First-principles data

ClF₃Nb in #12
functional: r2SCAN+rVV10
ΔH_f: -2.85 eV/atom

RbVO3 in Pbcm
functional: r2SCAN+rVV10
shear modulus of elasticity: 16 GPa
tensile modulus: 41 GPa

Cl₄CuLi in #2
functional: r2SCAN+rVV10
net spin moment: 0.00 μ_B/atom

Sb4O5Br2 in P21/c
functional: r2SCAN+rVV10
calculated direct band gap: 3.05 eV